crystal & symmetry & functional & result \\
\hline
N$_4$SiTi$_2$ & C2/m, No. 12 & r2SCAN & magnetic moment per atom 0.00 μB/atom \\
ClF & P2$_1$/c, No. 14 & HSE06 & calculated electronic band gap 3.71 eV \\
O$_6$SiW$_2$ & P$\bar{1}$, No. 2 & r2SCAN & mass density 8.13 g/cm^3; energy relative to competing phases 178 meV/atom; energy of cohesion 6.41 eV per atom \\
IrN$_2$O$_7$ & C2/c, No. 15 & r2SCAN+rVV10 & magnetic moment per atom 0.00 μB/atom \\
Cr$_2$O$_5$V & P$\bar{1}$, No. 2 & r2SCAN+U & maximum local magnetic moment 2.42 μ_B; magnetic polarization J 0.00 T; lowest energy among non-FM spin configurations, referenced to FM -25 meV per magnetic atom \\
Ni2Al2O5 & P-1 & r2SCAN+U & magnetic moment per atom 0.00 μB/atom \\
FeInRh$_2$ & Fm$\bar{3}$m, No. 225 & r2SCAN & heat of formation -0.36 eV per atom \\
AgBa$_2$O$_4$Sc & P4/mmm, No. 123 & r2SCAN & volume 17.9 A^3/atom \\
BiCl$_2$I(041) slab & Cmcm, No. 63 & r2SCAN+rVV10 & surface energy σ 0.18 J m-2 \\
La$_5$Mo$_2$O$_{12}$ & C2, No. 5 & r2SCAN+U & magnetic moment per atom 0.00 μB/atom \\
C$_2$TiU$_2$ & I4/mmm, No. 139 & r2SCAN & mass density 10.95 g/cm^3; energy relative to competing phases 355 meV/atom; energy of cohesion 6.36 eV per atom; density of states at the Fermi level 0.92 per eV per atom \\
InNi$_6$Pd$_8$ & Fmmm, No. 69 & r2SCAN & mass density 10.78 g/cm^3; energy relative to competing phases 38 meV/atom; energy of cohesion 4.32 eV per atom; density of states at the Fermi level 0.65 per eV per atom \\
Cu$_3$O$_4$Sr & Pm$\bar{3}$n, No. 223 & r2SCAN+U & mass density 6.20 g/cm^3 \\
AlO$_2$Sn & P1, No. 1 & r2SCAN+rVV10 & mass density 5.40 g/cm^3; energy relative to competing phases 55 meV/atom; energy of cohesion 5.64 eV per atom; density of states at the Fermi level 0.04 per eV per atom \\
Se$_5$SnZn$_3$ & Pmma, No. 51 & r2SCAN+rVV10 & volume 24.8 A^3/atom \\
Au2CSe & P1 & r2SCAN+rVV10 & volume 19.6 A^3/atom \\